Calculated properties

| compound | space group | system | theory | result | measured |
|---|---|---|---|---|---|
| CsRbMgSe2 | P-4m2 | - | PET-OMat-S+D3(BJ) (machine-learned potential) | bulk modulus B 25 GPa | - |
| InGa2Al3N6 | #156 | -3% axial strain along [0001] at fixed cross-section | PBE0@PBE | calculated band gap 3.32 eV | - |
| elemental sulfur (S) | #152 | - | HSE06 | calculated band gap 2.73 eV | S (orthorhombic, Fddd): band gap 2.6 eV |
| wurtzite GaAs | P63mc | -1.2% biaxial strain in the (0001) plane | r²SCAN | frequency of the lowest Γ-point optical mode (negative values denote imaginary frequencies) 60.54 1/cm | - |
| tungsten(IV) sulfide (WS2) | - | two-dimensional structure | GGA-PBE | vacuum work function 5.68 eV | - |
| C3Si | #156 | - | PBE+D3 | volume per atom 8.1 A^3/atom | - |
| FeCuO4 | #38 | - | r²SCAN+rVV10 | calculated band gap 0.00 eV | - |
| NbCo2Al | #123 | - | GGA-PBE | ρ 7.682 g/cm3; nearest-neighbor distance averaged over all atoms 2.523 Å; a 2.796 Å; lattice constant c 6.574 Å; mean bond length between the Nb site and its 12 nearest neighbours 2.716 Å | - |